Computed values

## β-zirconium(IV) molybdate, Mo-site W (W_Mo), on 1 of 8 sublattice sites
GGA-PBEsol results
remark: doubtful: the cell isn't fully relaxed
substitution energy: -0.67 eV